* Ni6SnAs (nickel tin arsenide) (P4/mmm): N12 density of states within about 0.2 eV of the Fermi energy 0.594 states/eV per atom
* In2MnCdF6 (indium manganese cadmium fluoride) (Fm-3m): rev-vdW-DF2 (remark: not the ground state) calculated band gap 0.9 eV
* GaAl3InBAs6 (Cm): DFT-PBEsol calculated band gap 0.2 eV
* Mg2SeTe (R-3m), uniaxial strain ∥ [1-100]: +1%: DFT-HSE06 calculated direct band gap 2.046 eV, energy difference ΔE with respect to the unstrained lattice 0.646 meV/atom, axial stress under uniaxial loading (tensile positive) 0.913 GPa
* Cs2TiSe3 (cesium titanium selenide) (Cmcm): DFT-r2SCAN (remark: doubtful) reciprocal of the direction-averaged inverse hole effective mass 0.557 m₀
* Ru2CoAl4 (R-3m): rev-vdW-DF2 formation energy per atom -0.5 eV/atom
* Nb8AsP7 (Cmm2), at a pressure of 3 GPa: DFT-r2SCAN lowest ω_opt(Γ) (< 0 if imaginary) 93.20 cm⁻¹
* HgGaAsS (R3m): DFT-PBEsol bulk modulus B 64 GPa
* intermetallic CaInLaGa (F-43m): DFT-HSE06 (remark: doubtful: it includes the strain energy of another functional's geometry) formation energy per atom -0.5 eV/atom
* Cu2InGaSeS3 (Cm): DFT-HSE06 calculated band gap 1.3 eV
* intermetallic V2Ta3 (R-3m): DFT-HSE06 mean atomic volume 16 Å^3/atom
* ScTiN (scandium titanium nitride) (P-6m2): DFT-r2SCAN out-of-plane (c-axis) ρλ product 29.98 10⁻¹⁶ Ω m²
* Ca2NF (R-3m): DFT-PBEsol bulk modulus B 73 GPa
* SnSiGe2 (Pmm2), uniaxial strain ∥ [100]: -2.4%: LDA (VWN) calculated band gap 0.0 eV
* TiV5Sb2 (titanium vanadium antimonide) (P-4m2): DFT-PBEsol (remark: without LO-TO splitting) highest optical phonon frequency at Γ 284 cm⁻¹
* CaInO6I (P312): DFT-PBEsol lowest ω_opt(Γ) (< 0 if imaginary) 93.28 cm⁻¹, mean electronic dielectric constant ε_∞ 3.628, static refractive index n(0) averaged over directions 1.905, optical birefringence (extraordinary minus ordinary) -0.172
* intermetallic Ba2AuCu (R3m), uniaxial strain ∥ [1-100]: +1.2%: DFT-HSE06 mean atomic volume 39 Å^3/atom
* intermetallic FeCu2Ga4 (I4/mmm), biaxial ε_∥ = -2%, (100) plane: DFT-r2SCAN density of states within about 0.2 eV of the Fermi energy 0.462 states/eV per atom, energy difference ΔE with respect to the unstrained lattice 9.460 meV/atom, mean biaxial stress (tension positive) -5.643 GPa
* CsLi2P (cesium lithium phosphide) (R-3m): rMGGAC calculated band gap 1.6 eV
* Ag2GaO4 (I41/a): DFT-r2SCAN crystallographic density D_x 7.207 g cm⁻³, mean nearest-neighbour (NN) spacing 1.973 angstrom, a 5.512 angstrom, cell length c 10.60 angstrom, average distance from Ga to its 8 nearest neighbors 2.309 angstrom
* CuHg2InSe4 (I-42m), on the lattice of CuHg2GaSe4: r²SCANh calculated direct band gap 0.323 eV
* Sc4La3BiO12 (P1): DFT-r2SCAN v_L (polycrystal) 6.191 km s⁻¹, transverse acoustic velocity v_T in polycrystalline form 3.485 km s⁻¹, Debye temperature from elastic constants 485.5 K
* Y2GeO5 (Cmc2_1), +2% biaxial strain in (001), no Poisson relaxation: SevenNet-l3i5 (machine-learned potential) energy difference ΔE with respect to the unstrained lattice 7.545 meV/atom, mean biaxial stress (tension positive) 4.084 GPa
* Ba3Cd3SbAs2H3 (R3): TM electron effective mass 0.25 m₀